Computed values

## gaseous Ru(allyl)I(CO)⁻, doublet, anion of: (allyl)(carbonyl)iodoruthenium
ωB97X-D3(BJ) results
I Hirshfeld spin population: 0.01
Hirshfeld spin population on the carbonyl ligand: -0.02